Relaxed structures from a DFT study of interstitial O near the interface of SiO2 on Si(111)

They can include metastable forms and reference structures, such as a clean host or a free molecule. Learned potentials proposed many of the starting structures, and made any amorphous part.

A periodic cell (H6O86Si182), relaxed in r2SCAN:
274
Lattice="11.5491 0 0 0 13.3358 0 -0.2515 0.7446 30.4363" pbc="T T T"
O 7.234 10.147 0.124
Si 5.68 10.65 0.07
Si 9.547 3.634 0.548
Si 7.633 0.214 0.607
Si 11.422 0.265 0.67
Si 3.743 0.455 0.739
Si 1.897 3.397 0.715
Si 3.631 6.802 0.736
Si 0.031 6.894 0.722
Si 9.862 10.214 0.695
Si 1.921 10.297 0.708
Si 5.672 3.596 0.787
Si 7.612 6.82 0.793
O 5.054 9.43 0.956
Si 7.916 9.104 1.243
Si 7.657 2.469 1.369
Si 11.426 2.468 1.437
Si 9.551 12.427 1.446
Si 1.853 12.538 1.418
Si 5.631 12.601 1.363
Si 1.809 5.611 1.488
Si 5.632 5.816 1.539
Si 9.606 5.808 1.477
Si 0.122 9.098 1.549
Si 3.605 8.976 1.578
Si 3.794 2.534 1.723
Si 7.61 9.153 3.657
Si 5.671 12.439 3.746
Si 7.636 2.45 3.759
Si 11.457 2.473 3.812
Si 9.579 5.788 3.829
Si 1.841 12.485 3.793
Si 9.547 12.464 3.801
Si 1.851 5.735 3.851
Si 5.674 5.805 3.876
Si 3.723 9.106 3.901
Si 11.492 9.119 3.875
Si 3.781 2.467 4.013
Si 7.609 11.343 4.544
Si 1.815 1.347 4.645
Si 5.728 1.313 4.608
Si 9.541 1.347 4.596
Si 7.627 4.678 4.576
Si 5.712 8.047 4.586
Si 9.512 8.033 4.563
Si 3.749 11.356 4.601
Si 11.472 11.362 4.601
Si 3.775 4.697 4.709
Si 11.469 4.67 4.652
Si 1.826 7.962 4.661
Si 7.632 4.69 6.941
Si 9.536 8.027 6.944
Si 7.618 11.347 6.921
Si 1.829 1.344 7.004
Si 5.721 1.331 6.969
Si 9.544 1.35 6.96
Si 3.778 4.694 7.038
Si 11.474 4.682 6.999
Si 1.846 7.992 6.999
Si 5.715 8.039 6.953
Si 3.769 11.364 6.968
Si 11.469 11.359 6.959
Si 5.721 3.565 7.74
Si 9.539 3.573 7.749
Si 1.837 10.233 7.739
Si 9.541 10.248 7.743
Si 3.775 0.246 7.772
Si 7.632 0.218 7.751
Si 11.45 0.232 7.781
Si 1.844 3.572 7.784
Si 3.792 6.923 7.773
Si 7.62 6.912 7.757
Si 11.457 6.912 7.764
Si 5.699 10.255 7.75
Si 3.78 0.251 10.143
Si 1.851 3.578 10.132
Si 5.732 3.574 10.092
Si 9.548 3.585 10.1
Si -0.07 6.919 10.121
Si 3.79 6.917 10.119
Si 7.625 6.92 10.128
Si 1.833 10.232 10.096
Si 5.706 10.256 10.114
Si 9.551 10.254 10.117
Si 7.629 13.561 10.108
Si 11.45 13.569 10.141
Si 7.644 2.446 10.885
Si 3.801 2.499 10.888
Si 11.458 2.47 10.889
Si 1.863 5.804 10.907
Si 5.697 5.787 10.907
Si 9.559 5.811 10.89
Si -0.09 9.132 10.937
Si 3.769 9.144 10.873
Si 7.632 9.151 10.914
Si 1.838 12.447 10.881
Si 5.708 12.469 10.93
Si 9.524 12.463 10.957
Si 7.665 2.448 13.237
Si -0.081 2.476 13.235
Si 3.82 2.53 13.238
Si 9.584 5.821 13.238
Si 3.766 9.146 13.215
Si 1.832 12.435 13.229
Si 1.88 5.806 13.271
Si 5.694 5.784 13.269
Si -0.096 9.126 13.32
Si 7.642 9.161 13.281
Si 5.711 12.476 13.3
Si 9.504 12.476 13.337
Si 1.887 1.361 13.848
Si 7.667 4.683 13.94
Si 5.697 8.035 13.949
Si 5.718 1.391 14.028
Si -0.051 4.694 14.03
Si 3.77 11.35 14.026
Si 9.574 1.375 14.127
Si 1.869 8.026 14.051
Si 9.514 8.006 14.134
Si 11.43 11.364 14.075
Si 3.772 4.72 14.183
Si 7.592 11.348 14.203
Si 1.931 1.343 16.133
Si 7.7 4.655 16.254
Si 5.697 8.044 16.268
Si 5.717 1.41 16.373
Si -0.012 4.71 16.381
Si 1.888 8.033 16.408
Si 3.744 11.342 16.373
Si 11.377 11.362 16.437
Si 9.609 1.404 16.527
Si 9.484 7.947 16.532
Si 3.778 4.735 16.633
Si 7.553 11.336 16.635
Si 3.799 13.581 17.039
Si 1.771 10.272 17.095
Si 0.076 13.621 17.087
Si 1.824 3.45 17.16
Si 5.803 3.642 17.161
Si 9.622 3.678 17.247
Si 7.455 6.792 17.155
Si -0.032 6.927 17.179
Si 7.607 13.653 17.202
Si 3.859 7.054 17.319
Si 5.56 10.156 17.286
Si 9.495 10.161 17.331
H 3.746 13.613 18.52
O 1.553 2.992 18.742
O 6.921 6.478 18.71
O 1.661 10.307 18.728
O 0.559 13.791 18.668
O 7.415 0.566 18.827
O 6.141 3.88 18.77
O 9.737 3.915 18.887
O 4.142 7.447 18.924
O 5.243 9.856 18.901
O 9.562 9.938 18.981
Si 0.161 6.836 19.513
Si 1.216 1.637 19.568
Si 6.563 5.183 19.648
H 1.196 5.852 19.909
Si 4.539 8.734 19.87
O 10.24 6.296 20.042
O 0.592 8.301 20.123
O 8.003 11.7 20.067
Si 9.52 4.838 20.215
Si 1.615 9.571 20.157
Si 8.033 13.305 20.182
O 2.55 1.093 20.302
O 9.539 0.499 20.371
Si 8.913 10.406 20.389
O 7.926 4.91 20.47
O 3.138 9.191 20.538
O 0.14 1.937 20.73
O 5.311 5.404 20.661
O 7.972 9.297 21.083
O 5.531 8.517 21.156
O 1.122 10.673 21.219
Si 10.653 0.927 21.453
O 10.139 4.183 21.534
O 10.059 10.757 21.452
O 7.204 13.764 21.456
O 4.778 1.368 21.59
Si 3.18 1.465 21.735
O -0.132 12.932 21.949
Si -0.102 11.32 22.029
Si 6.696 9.205 22.076
O 2.742 2.97 22.159
Si 5.202 5.55 22.269
Si 6.049 0.882 22.449
O 1.399 6.876 22.632
O 10.045 1.809 22.676
O 6.651 6.138 22.661
O 3.954 6.484 22.743
O 6.257 10.657 22.656
Si 10.448 3.379 22.884
O 2.65 13.789 22.893
H 0.631 7.299 23.021
O 5.133 4.142 23.06
O 0.443 3.493 23.244
O 6.628 2.053 23.383
O 5.617 13.021 23.418
Si 2.005 3.425 23.537
O 7.107 8.447 23.467
Si 2.585 6.383 23.624
O 0.048 10.868 23.559
Si 7.033 6.927 24.004
Si 6.027 11.575 23.969
Si 6.002 3.319 24.141
O 9.7 4.039 24.139
O 2.483 4.845 24.078
Si 2.259 0.74 24.449
O 8.437 6.366 24.614
O 2.328 2.333 24.684
O 0.741 13.616 24.702
O 7.222 4.11 24.814
H 9.837 13.093 24.843
O 4.802 11.092 24.901
O 5.799 6.651 25.042
O 2.456 7.19 25.033
Si 0.72 10.605 24.992
O 7.322 11.679 24.95
Si 8.649 4.805 25.063
O 2.291 10.937 25.053
O 0.617 9.029 25.282
O 5.022 2.906 25.357
O 3.301 13.309 25.416
Si 11.072 13.073 25.623
Si 3.537 11.728 25.682
Si 1.53 7.975 26.099
O -0.045 11.557 26.053
Si 7.52 11.996 26.532
O 9.092 4.705 26.614
Si 5.759 6.346 26.638
O 7.494 13.592 26.799
Si 5.076 3.318 26.92
O 10.89 13.991 26.93
O 5.768 4.782 27.041
O 0.428 7.132 26.965
O 8.931 11.355 27.001
O 7.1 7.093 27.108
O 2.502 8.678 27.192
O 4.44 6.956 27.301
O 3.743 11.563 27.287
O 6.344 11.346 27.414
O 3.608 3.365 27.569
O 5.907 2.192 27.721
O 10.672 9.362 27.695
O 1.545 1.78 27.846
O 8.476 2.458 27.781
O 10.93 3.179 27.781
Si 7.293 1.399 27.924
Si 9.422 3.749 27.878
Si -0.054 1.677 28.009
Si 10.957 7.793 28.046
O 9.526 7.04 28.062
Si 3.757 8.175 28.087
Si 9.394 10.279 28.115
Si 4.978 10.991 28.191
Si 8.034 7.63 28.279
O 8.157 9.241 28.316
O 4.825 9.372 28.254
Si 2.651 2.649 28.642
O 9.232 4.46 29.325
O 7.319 0.747 29.401
O 11.094 1.099 29.463
O 1.923 3.798 29.547
O 0.026 7.669 29.529
O 3.289 7.652 29.531
O 9.74 11.052 29.485
O 3.473 1.588 29.563
O 7.315 7.153 29.631
H 5.253 4.35 29.743
H 1.641 10.939 29.654

A periodic cell (H6O86Si182), relaxed in r2SCAN:
274
Lattice="11.5491 0 0 0 13.3358 0 -0.2515 0.7446 30.4363" pbc="T T T"
O 6.729 9.711 0.368
Si 5.332 10.527 0.507
Si 7.614 0.19 0.635
Si 9.575 3.584 0.556
Si 11.445 0.274 0.684
Si 1.953 3.468 0.734
Si 0.058 6.9 0.725
Si 3.777 6.931 0.728
Si 9.718 10.239 0.692
Si 1.861 10.274 0.719
Si 3.761 0.437 0.78
Si 5.681 3.592 0.809
Si 7.697 6.736 0.861
Si 7.659 2.452 1.384
Si 11.479 2.486 1.445
Si 7.85 9.012 1.354
Si 1.856 12.52 1.424
Si 1.917 5.722 1.487
Si 9.684 5.739 1.498
Si 0.015 9.118 1.523
Si 3.74 9.156 1.51
Si 9.548 12.456 1.468
Si 5.645 12.591 1.505
Si 5.682 5.807 1.575
Si 3.811 2.53 1.751
Si 7.64 9.145 3.743
Si 7.656 2.464 3.777
Si 11.481 2.488 3.821
Si 9.607 5.789 3.849
Si 1.855 12.496 3.802
Si 9.558 12.475 3.823
Si 1.883 5.771 3.851
Si 5.697 5.814 3.906
Si 11.5 9.134 3.862
Si 3.789 9.154 3.853
Si 5.694 12.492 3.853
Si 3.8 2.486 4.04
Si 9.563 1.363 4.608
Si 7.652 4.689 4.595
Si 1.874 8.009 4.62
Si 9.552 8.03 4.6
Si 5.726 8.054 4.62
Si 3.765 11.381 4.629
Si 7.629 11.356 4.589
Si 11.487 11.372 4.609
Si 1.834 1.358 4.658
Si 5.752 1.361 4.668
Si 3.789 4.717 4.728
Si 11.506 4.686 4.659
Si 1.843 1.355 7.016
Si 5.738 1.359 7.013
Si 9.561 1.363 6.971
Si -0.049 4.695 7.004
Si 7.651 4.701 6.957
Si 1.871 8.022 6.973
Si 5.723 8.049 6.979
Si 9.559 8.032 6.971
Si 3.778 11.374 6.991
Si 7.638 11.358 6.956
Si 11.483 11.369 6.968
Si 3.792 4.71 7.054
Si 7.65 0.234 7.772
Si 11.464 0.242 7.79
Si 3.789 0.259 7.786
Si 1.861 3.582 7.796
Si 5.736 3.591 7.767
Si 9.562 3.587 7.755
Si -0.059 6.927 7.763
Si 3.797 6.939 7.784
Si 7.634 6.922 7.768
Si 1.847 10.246 7.753
Si 5.711 10.267 7.769
Si 9.56 10.256 7.763
Si 1.862 3.589 10.142
Si 5.741 3.592 10.112
Si 9.561 3.595 10.103
Si -0.051 6.93 10.122
Si 3.794 6.93 10.129
Si 7.632 6.929 10.136
Si 1.84 10.24 10.108
Si 5.713 10.266 10.128
Si 9.563 10.262 10.132
Si 7.64 13.573 10.124
Si 11.46 13.578 10.148
Si 3.787 0.262 10.152
Si -0.081 2.478 10.893
Si 3.809 2.51 10.896
Si 7.655 2.46 10.891
Si 1.873 5.814 10.92
Si 5.702 5.803 10.919
Si 9.57 5.822 10.883
Si -0.08 9.138 10.947
Si 3.775 9.154 10.886
Si 7.639 9.16 10.92
Si 1.847 12.457 10.888
Si 5.713 12.48 10.937
Si 9.534 12.472 10.966
Si -0.076 2.483 13.236
Si 3.821 2.54 13.242
Si 7.668 2.459 13.239
Si 9.584 5.828 13.229
Si 3.767 9.153 13.227
Si 1.836 12.443 13.233
Si 1.882 5.816 13.282
Si 5.693 5.795 13.28
Si -0.094 9.13 13.326
Si 7.642 9.167 13.284
Si 5.708 12.484 13.304
Si 9.507 12.483 13.341
Si 1.891 1.368 13.852
Si 7.667 4.693 13.943
Si 5.719 1.401 14.025
Si -0.055 4.703 14.023
Si 5.698 8.043 13.959
Si 3.768 11.356 14.036
Si 9.576 1.385 14.121
Si 1.869 8.036 14.065
Si 9.513 8.008 14.128
Si -0.114 11.37 14.07
Si 3.771 4.726 14.192
Si 7.589 11.355 14.195
Si 1.928 1.349 16.137
Si 7.69 4.66 16.257
Si 5.687 8.045 16.277
Si 5.711 1.416 16.366
Si -0.03 4.721 16.369
Si 1.877 8.043 16.422
Si 3.732 11.344 16.385
Si 11.373 11.366 16.427
Si 9.603 1.411 16.513
Si 9.471 7.944 16.521
Si 3.765 4.735 16.641
Si 7.539 11.341 16.618
Si 3.798 13.585 17.041
Si 1.757 10.28 17.119
Si 0.063 13.624 17.071
Si 1.797 3.462 17.152
Si 5.794 3.642 17.163
Si 9.612 3.68 17.246
Si 7.443 6.792 17.167
Si -0.047 6.932 17.177
Si 7.603 13.656 17.179
Si 3.846 7.053 17.321
Si 5.549 10.158 17.291
Si 9.483 10.165 17.285
H 3.761 13.615 18.52
O 0.533 0.46 18.655
O 1.47 3.023 18.727
O 6.908 6.471 18.721
O 7.417 0.568 18.802
O 6.136 3.873 18.771
O 1.628 10.327 18.753
O 9.728 3.907 18.887
O 4.128 7.441 18.927
O 5.231 9.853 18.905
O 9.543 9.938 18.93
Si 1.178 1.653 19.545
Si 0.149 6.829 19.508
Si 6.553 5.173 19.657
H 1.188 5.846 19.895
Si 4.523 8.729 19.87
O 10.232 6.285 20.044
O 7.946 11.677 20.028
O 0.58 8.292 20.12
O 2.551 1.149 20.23
Si 9.513 4.827 20.217
Si 1.595 9.567 20.172
Si 8.017 13.284 20.153
Si 8.874 10.388 20.329
O 9.534 13.781 20.354
O 7.919 4.9 20.475
O 3.124 9.192 20.537
O 0.122 1.909 20.735
O 5.299 5.378 20.673
O 7.972 9.237 21.008
O 5.518 8.495 21.151
O 1.092 10.636 21.266
Si 10.629 0.895 21.447
O 10.015 10.763 21.381
O 7.192 13.78 21.416
O 4.766 1.406 21.546
O 10.139 4.172 21.535
Si 3.166 1.505 21.671
Si 6.718 9.17 22.032
Si -0.166 11.292 22.018
O -0.159 12.905 21.959
O 2.726 3.005 22.115
Si 5.184 5.525 22.282
Si 6.025 0.885 22.4
O 1.386 6.864 22.601
O 6.348 10.653 22.572
O 10.001 1.787 22.654
O 6.637 6.107 22.668
O 3.938 6.462 22.756
O 2.599 13.81 22.792
Si 10.429 3.348 22.879
H 0.608 7.277 22.981
O 5.109 4.121 23.083
O 0.425 3.424 23.247
O 5.571 12.991 23.314
O 6.602 2.022 23.375
O 7.124 8.423 23.431
Si 1.993 3.411 23.511
O -0.142 10.808 23.547
Si 2.554 6.37 23.615
Si 6.026 11.559 23.868
Si 7.034 6.91 23.997
Si 5.989 3.286 24.147
O 9.693 4.017 24.137
O 2.436 4.833 24.072
Si 2.246 0.722 24.361
O 2.362 2.307 24.635
O 8.428 6.34 24.623
O 4.769 10.995 24.706
O 0.725 13.629 24.655
O 7.216 4.079 24.805
O 2.225 10.901 24.752
Si 0.657 10.576 24.918
O 7.268 11.718 24.907
H 9.836 13.09 24.881
O 5.803 6.657 25.042
O 2.395 7.174 25.022
Si 8.639 4.776 25.066
O 0.569 9.02 25.291
O 3.298 13.232 25.261
O 5.028 2.86 25.373
Si 3.478 11.633 25.436
Si 11.096 13.072 25.62
O 0.005 11.556 26.029
Si 1.473 7.952 26.097
Si 7.456 11.991 26.497
O 9.076 4.667 26.62
Si 5.736 6.321 26.63
O 7.481 13.575 26.819
Si 5.083 3.292 26.931
O 10.949 13.968 26.944
O 5.772 4.758 27.024
O 0.353 7.131 26.958
O 8.852 11.305 26.956
O 3.61 11.378 27.021
O 7.05 7.072 27.153
O 2.452 8.628 27.198
O 4.385 6.896 27.262
O 6.239 11.358 27.336
O 3.619 3.35 27.585
O 5.919 2.186 27.749
O 10.61 9.375 27.748
O 8.493 2.415 27.817
O 10.94 3.162 27.773
O 1.568 1.777 27.91
Si 9.427 3.717 27.886
Si 7.291 1.373 27.955
Si -0.032 1.667 28.029
Si 3.741 8.136 28.048
Si 4.832 10.937 27.976
O 9.483 7.043 28.086
Si 10.91 7.798 28.062
Si 9.302 10.273 28.115
O 4.815 9.331 28.153
Si 7.987 7.617 28.315
O 8.077 9.229 28.329
Si 2.681 2.653 28.687
O 9.25 4.434 29.334
O 7.303 0.721 29.433
O 4.606 11.632 29.414
O 11.084 1.099 29.479
O 0.018 7.654 29.526
O 3.348 7.652 29.528
O 9.557 11.095 29.479
O 3.514 1.606 29.612
O 1.968 3.826 29.573
O 7.314 7.139 29.687
H 1.598 10.95 29.664
H 5.259 4.36 29.765

A periodic cell (H6O86Si182), relaxed in HSE06:
274
Lattice="11.5491 0 0 0 13.3358 0 -0.2515 0.7446 30.4363" pbc="T T T"
O 6.72 9.707 0.42
Si 5.326 10.525 0.527
Si 9.581 3.575 0.565
Si 7.612 0.198 0.657
Si 11.453 0.271 0.705
Si 0.059 6.901 0.74
Si 3.782 6.929 0.738
Si 9.716 10.236 0.712
Si 1.857 10.277 0.748
Si 3.761 0.442 0.809
Si 1.958 3.47 0.758
Si 5.687 3.591 0.843
Si 7.706 6.735 0.885
Si 7.666 2.454 1.412
Si 7.852 9.011 1.387
Si 11.485 2.483 1.462
Si 1.921 5.725 1.498
Si 9.691 5.73 1.511
Si 0.014 9.118 1.543
Si 3.733 9.153 1.525
Si 1.859 12.52 1.454
Si 9.55 12.457 1.479
Si 5.643 12.591 1.52
Si 5.687 5.809 1.593
Si 3.814 2.534 1.778
Si 7.66 2.465 3.798
Si 11.483 2.487 3.835
Si 7.644 9.144 3.769
Si 1.857 12.496 3.824
Si 9.559 12.476 3.834
Si 1.885 5.772 3.861
Si 5.698 5.815 3.922
Si 9.611 5.785 3.861
Si 11.501 9.134 3.88
Si 3.79 9.153 3.867
Si 5.694 12.492 3.866
Si 3.8 2.486 4.063
Si 9.566 1.361 4.622
Si 7.654 4.69 4.607
Si 1.876 8.009 4.632
Si 9.556 8.026 4.614
Si 5.726 8.054 4.635
Si 3.767 11.379 4.643
Si 7.631 11.358 4.601
Si 11.486 11.372 4.621
Si 1.834 1.359 4.674
Si 5.754 1.36 4.681
Si -0.039 4.685 4.67
Si 3.79 4.719 4.74
Si 1.841 1.355 7.027
Si 5.737 1.358 7.022
Si 9.562 1.363 6.981
Si -0.049 4.695 7.013
Si 7.651 4.702 6.966
Si 1.87 8.021 6.982
Si 5.722 8.05 6.99
Si 9.559 8.03 6.981
Si 3.778 11.373 7
Si 7.637 11.358 6.965
Si 11.481 11.369 6.976
Si 3.791 4.712 7.064
Si 7.65 0.235 7.777
Si 11.463 0.241 7.797
Si 3.787 0.259 7.791
Si 1.861 3.582 7.802
Si 5.735 3.591 7.77
Si 9.562 3.588 7.759
Si -0.059 6.926 7.77
Si 3.796 6.94 7.791
Si 7.633 6.922 7.775
Si 1.845 10.245 7.757
Si 5.711 10.268 7.776
Si 9.559 10.255 7.767
Si 1.86 3.589 10.144
Si 5.74 3.592 10.112
Si 9.559 3.596 10.105
Si -0.053 6.93 10.125
Si 3.791 6.93 10.132
Si 7.63 6.928 10.139
Si 1.837 10.24 10.109
Si 5.711 10.267 10.131
Si 9.561 10.261 10.133
Si 7.638 13.573 10.126
Si 3.784 0.262 10.154
Si 11.458 13.577 10.15
Si -0.083 2.478 10.89
Si 3.808 2.51 10.894
Si 7.653 2.46 10.889
Si 1.87 5.813 10.918
Si 5.7 5.802 10.918
Si 9.568 5.822 10.884
Si -0.083 9.137 10.947
Si 3.772 9.155 10.883
Si 7.638 9.159 10.918
Si 1.844 12.456 10.887
Si 5.711 12.481 10.935
Si 9.532 12.471 10.963
Si -0.079 2.483 13.229
Si 3.821 2.54 13.237
Si 7.664 2.459 13.234
Si 9.581 5.828 13.228
Si 3.763 9.153 13.221
Si 1.833 12.442 13.229
Si 1.879 5.815 13.276
Si 5.689 5.793 13.274
Si -0.098 9.129 13.322
Si 7.64 9.165 13.277
Si 5.704 12.486 13.298
Si 9.504 12.482 13.333
Si 1.889 1.369 13.839
Si 7.663 4.691 13.935
Si 5.695 8.042 13.947
Si 5.718 1.401 14.022
Si -0.057 4.702 14.016
Si 3.766 11.355 14.027
Si 9.574 1.384 14.11
Si 1.866 8.034 14.055
Si 9.511 8.008 14.126
Si 11.431 11.369 14.063
Si 3.768 4.726 14.184
Si 7.585 11.354 14.179
Si 1.929 1.349 16.12
Si 7.684 4.658 16.248
Si 5.685 8.044 16.261
Si 5.711 1.415 16.362
Si -0.031 4.718 16.359
Si 1.873 8.04 16.408
Si 3.728 11.343 16.373
Si 11.368 11.366 16.417
Si 9.603 1.41 16.496
Si 9.467 7.944 16.517
Si 3.762 4.738 16.625
Si 7.532 11.339 16.593
Si 3.796 13.583 17.024
Si 1.799 3.459 17.139
Si 1.753 10.277 17.102
Si 0.065 13.626 17.053
Si 5.787 3.645 17.154
Si 9.608 3.679 17.229
Si 7.437 6.79 17.153
Si -0.049 6.928 17.167
Si 7.607 13.65 17.162
Si 3.845 7.055 17.306
Si 5.547 10.156 17.271
Si 9.472 10.169 17.274
H 3.75 13.615 18.503
O 0.54 0.464 18.631
O 1.482 3.015 18.713
O 6.899 6.469 18.702
O 1.627 10.313 18.733
O 7.434 0.546 18.785
O 6.117 3.884 18.762
O 9.722 3.907 18.866
O 4.131 7.448 18.907
O 5.24 9.85 18.884
O 9.514 9.965 18.917
Si 1.187 1.646 19.529
Si 0.162 6.816 19.497
Si 6.548 5.177 19.646
H 1.207 5.838 19.875
Si 4.533 8.732 19.852
O 10.254 6.263 20.039
O 0.599 8.278 20.102
O 7.943 11.688 20.074
O 2.558 1.145 20.219
Si 9.512 4.818 20.201
Si 1.604 9.559 20.152
Si 8.019 13.294 20.153
Si 8.87 10.392 20.332
O 9.537 13.783 20.349
O 7.921 4.91 20.448
O 3.135 9.198 20.514
O 0.133 1.889 20.72
O 5.308 5.379 20.68
O 7.972 9.238 21.003
O 5.523 8.5 21.136
O 1.099 10.626 21.244
Si 10.64 0.882 21.435
O 10.028 10.734 21.373
O 7.192 13.836 21.393
O 10.109 4.145 21.52
O 4.756 1.395 21.556
Si 3.159 1.496 21.667
O -0.162 12.884 21.941
Si 6.725 9.155 22.03
Si -0.156 11.273 22.004
O 2.719 2.994 22.109
Si 5.192 5.511 22.289
Si 6.025 0.883 22.397
O 10.024 1.769 22.648
O 1.404 6.866 22.606
O 6.353 10.621 22.602
O 6.644 6.08 22.682
O 3.951 6.448 22.776
O 2.584 13.805 22.783
Si 10.424 3.337 22.865
H 0.632 7.285 22.986
O 5.116 4.107 23.084
O 0.419 3.448 23.219
O 5.598 12.965 23.286
O 6.58 2.003 23.401
O 7.149 8.392 23.413
Si 1.981 3.407 23.497
O -0.117 10.788 23.531
Si 2.56 6.359 23.622
Si 6.033 11.547 23.879
Si 7.052 6.891 24
O 9.686 3.99 24.128
O 2.432 4.822 24.063
Si 5.983 3.278 24.161
Si 2.233 0.716 24.351
O 2.333 2.3 24.62
O 8.441 6.313 24.627
O 4.768 11.008 24.716
O 0.722 13.61 24.655
O 7.218 4.061 24.816
O 2.229 10.9 24.772
Si 0.663 10.565 24.913
O 7.264 11.717 24.927
H 9.829 13.11 24.916
O 2.385 7.15 25.034
Si 8.646 4.749 25.069
O 5.829 6.664 25.055
O 3.294 13.236 25.247
O 0.581 9.011 25.289
O 5.016 2.876 25.387
Si 3.478 11.643 25.444
Si 11.101 13.062 25.633
O -0.009 11.537 26.014
Si 1.469 7.94 26.104
Si 7.449 11.983 26.517
O 9.094 4.637 26.619
Si 5.746 6.327 26.639
O 7.468 13.562 26.85
Si 5.085 3.301 26.944
O 5.769 4.766 27.032
O 0.345 7.134 26.97
O 8.843 11.301 26.98
O 3.613 11.404 27.03
O 10.996 13.941 26.97
O 7.057 7.063 27.179
O 2.446 8.607 27.209
O 4.396 6.907 27.262
O 6.233 11.346 27.348
O 3.633 3.356 27.619
O 5.932 2.198 27.75
O 8.505 2.396 27.816
O 10.948 3.138 27.783
O 10.604 9.373 27.762
O 1.586 1.786 27.938
Si 9.438 3.695 27.892
Si 7.291 1.374 27.971
Si 4.825 10.942 27.987
Si -0.009 1.654 28.05
O 9.485 7.04 28.105
Si 10.908 7.799 28.077
Si 3.739 8.131 28.056
Si 9.297 10.267 28.132
O 4.793 9.339 28.156
Si 7.992 7.613 28.335
O 8.076 9.222 28.34
Si 2.692 2.661 28.717
O 9.259 4.402 29.344
O 4.613 11.624 29.432
O 7.298 0.75 29.458
O 11.111 1.092 29.501
O 3.367 7.646 29.539
O 0.01 7.661 29.542
O 9.553 11.076 29.501
O 3.516 1.613 29.646
O 1.98 3.833 29.601
O 7.329 7.146 29.712
H 1.591 10.964 29.695
H 5.272 4.354 29.801
